DFT results

| Compound | Symmetry | System | Functional | Remark | Result |
|---|---|---|---|---|---|
| reaction RuF5* + Si* → RuF4* + SiF* on the Ru(0001) surface | - | - | rev-vdW-DF2 | this method puts whole depositions too far uphill | ΔE_rxn (species adsorbed separately) -1.61 eV |
| non-crystalline Al2O3 with 7.2 surface OH groups per square nanometer | - | SiH4 adsorbed, 1.11 nm² of surface per supercell | r²SCAN+rVV10 | includes a surface proton's move; one patch of a glass that a learned potential made; the slab has a lower form | nearest-neighbour distance from the molecule's Si to surface O 2.88 Å; net Bader charge on the adsorbed molecule 0.00 e |
| the reaction CHC* → CH* + C* on Si-terminated PtSi(011) (axes b < a < c) | - | - | harmonic transition-state theory on rev-vdW-DF2 | this method missed its lab check on barriers; the surface itself rearranges; only an estimate, as no saddle converged | log10(kf/s⁻¹) at 200 °C -16.4; log10(kf/s⁻¹) at 300 °C -11.6; log10(kf/s⁻¹) at 400 °C -8.2; log10 of the backward rate constant in site⁻¹ s⁻¹ at 300 °C and unit coverages 6.4 |
| H-covered 4H-SiC(0001) with bilayer steps, apart from the reacting sites | - | reaction SiCl3CH3(g) → SiCl2CH3* + Cl* (dissociative adsorption) at two neighbouring atoms of a step's edge (bare C and bare C), slab model with a 2.62 nm² lateral cell | rev-vdW-DF2//r²SCAN+rVV10 | not checked against measurements; its electronic state is in doubt | energy of adsorption before reaction, with negative values for bound states -0.40 eV |
| monoclinic zirconium oxide | - | O-site vacancy (V_{O}), charge state +1, total spin 1/2, O site with CN = 3 (avg. O–Zr 2.09 Å), point group ≈ C1 | DD-PBE0 on HSE06 geometries | - | total spin population on the O atoms 0.33 electrons; total spin population on the Zr atoms 0.67 electrons |
| polar orthorhombic (Pca21) HfO2 | - | (001) film at -1% biaxial strain, uniform polarization reversal with the polar and spacer layers swapping roles | r²SCAN+rVV10 | not checked against measurements | polarization switching barrier 89.5 meV per formula unit; spontaneous polarization Ps (half the switched charge along c) 57.2 μC/cm2 |
| gas-phase dissociative electron attachment e⁻ + MoCp2F2 → MoCp2F + F⁻ | - | - | r²SCAN-D4//ωB97X-D3(BJ) | not checked against measurements | 0 K thermochemical threshold energy 0.85 eV |
| the reaction Al(Cp)* → Al* + (Cp)* on Al-terminated Al3Ti(110) | - | - | harmonic transition-state theory on RPBE//rev-vdW-DF2 | - | log10(kf/s⁻¹) at 200 °C 3.1; log10(kf/s⁻¹) at 300 °C 4.8; log10(kf/s⁻¹) at 400 °C 6.0; log10 of the backward rate constant in site⁻¹ s⁻¹ at 300 °C and unit coverages 9.2; common logarithm of the reaction probability per molecule striking the surface from the gas at 300 °C -0.6 |
| CH3OH_ad on the molybdenum (110) facet already bearing Cp ligands at a surface density of 2.3 nm⁻² | - | slab area 1.75 × 10⁻¹⁴ cm² per cell | rev-vdW-DF2 | this method missed its lab check on clean surfaces | ΔE_ads (negative for stable adsorption) -0.74 eV |
| niobium(IV) carbide | Fm-3m | Mo at the Nb position (Mo_{Nb}) | optB86b-vdW on r²SCAN geometries | not checked against measurements | solution energy of Mo relative to bulk Mo and bulk Nb 1.48 eV |
| hydroxylated MgO(111), with 13.1 bridging OH per nm², after replacing 6.6 OH per nm² by Cl | - | removal of one surface atom as MgCl2(g), 0.92 nm² cell | RPBE//r²SCAN+rVV10 | not checked against measurements; an upper bound | E_rem, lowest value among the sites found, any ligands sourced from the surface 1.06 eV |
| isolated Ru adatom on a pseudomorphic Zn monolayer on Cu(100) | - | - | GGA-PBEsol | not checked against measurements; the adatom is metastable, as it's lower once it enters or rearranges the surface; the adatom is partly embedded, or the surface buckles under it; functionals disagree on its spin; the added element's arrangement is assumed | lowest hopping diffusion barrier 0.579 eV; Ea (exchange mechanism, adatom with surface atom) 0.537 eV |
| nitrided SiO2 on Si(001) | - | regular Si-Si bond with added F (charge +1; 1.2 Å into the Si from the interface; nearest its centre are F at 0.3 Å, Si at 1.8 Å and Si at 2.0 Å) in a stack | PBEsol on HSE06 geometries | atoms' shifts narrowly missed their lab check; one small model of the interface | defect-induced initial-state ΔEB(Si 2p) for one atom at a distance of 1.8 Å from the defect center 1.05 eV; defect-induced initial-state ΔEB(Si 2p) for one atom at a distance of 2.0 Å from the defect center 1.08 eV; defect-induced initial-state ΔEB(N 1s) for one atom at a distance of 2.6 Å from the defect center 0.48 eV; initial-state O 1s BE shift due to the defect for the atom with the lower of 2 distinct values 2.9 Å from its center 0.45 eV; defect-induced ΔEB(O 1s) (initial state, one atom 2.9 Å from the defect center, higher of 2 distinct values there) 0.57 eV; defect-induced Si 2p core-level binding energy shift (initial-state approximation, mean of 2 atoms at 3.0 Å from the defect centre) 0.44 eV |
| Si3N4 on the polar faces of Al0.25Ga0.75N | - | Si atom (bonded to 4 N at 1.67 to 1.90 Å; 3.3 Å from the defect's centre; 0.4 Å into the amorphous Si3N4 from the interface at the N face (000-1) of Al0.25Ga0.75N) at an N vacancy (charge +1; 1.4 Å into the amorphous Si3N4 from the interface at the N face (000-1) of Al0.25Ga0.75N) in a stack | HSE06 ΔSCF | atoms' shifts narrowly missed their lab check; one small model of the interface; atoms move off their sites; the frozen core made Si's shifts 12% too large in test molecules | defect-induced shift in the Si 2p binding energy of the same atom 0.12 eV |
| elemental silicon | - | complex formed by a vacancy and a vacancy (V_{Si}–V_{Si}), charge +1, spin 1/2, about C2h symmetry, nucleus: Si with 3 Si at 2.36 to 2.44 Å, 3.7 Å from the atom with the most spin, mean of 4 alike | DD-PBE0 on HSE06 geometries | the ground state is unsure; not the lowest state that a search found | Voronoi atomic spin population ρ 0.014 electrons |
| aqueous Si–N bond hydrolysis in the silicon nitride model cluster Si(NH2)2(OH)-NHSiH3 with assistance from H2PO4⁻ | - | associative attack at 1 molar etchant, with 3 more water molecules included explicitly | LC-ωPBE-D3(BJ)/SMD//B3LYP-D4 | this method missed its lab check | G_rel of the 3rd intermediate (adduct, T = 25 °C, zero at isolated reactants) -25.5 kJ mol⁻¹; free energy ΔG of the fourth reaction intermediate referenced to infinitely separated reactants (adduct, 25 °C) -48.1 kJ mol⁻¹; G_rel of the 5th TS (Si-O bond scission, T = 25 °C, referenced to separated reactants) 3.5 kJ mol⁻¹; Gibbs free energy of the fifth intermediate (adduct) relative to the separated reactants at 25 °C -39.5 kJ mol⁻¹; Gibbs energy of the sixth transition state relative to the separated reactants (H transfer, 25 °C) -11.3 kJ/mol; G_rel of intermediate 6 (adduct, 25 °C, zero at isolated reactants) -12.7 kJ mol⁻¹ |